| Formula | Space group | Theory | Result | lab value |
|---|---|---|---|---|
| YLiF4 | P4/nbm, No. 125 | HSE06 | computed minimum direct band gap 9.75 eV | YLiF4 (I41/a): optical gap = 10.7 eV (single crystal, reflection spectra) |
| La2Ru4BP3 | P4mm | anisotropic Eliashberg theory in r²SCAN | superconducting transition temperature from anisotropic Eliashberg theory with the r2SCAN functional 1.5 K | - |